At the r2SCAN meta-GGA level, AlTa3S6 (No. 193) shows an ε_1 at 633 nm of 13 and an imaginary dielectric function ε_2(633 nm) of 9.8.